{"formula": "crystalline InAs (F-43m) containing 6.25 Y_In impurities per hundred In sites (1.1×10²¹ cm⁻³)", "case": "dopants: neutral and periodic, lattice: undoped r2SCAN+rVV10, site symmetry: -43m", "xc": "r2SCAN", "remark": "not checked against measurements", "mean radius R1 of the first coordination shell of Y [Å]": 2.746, "shift of Y away from its nominal lattice site [Å]": 0.00, "average bond length of the replaced host atom before doping [Å]": 2.634}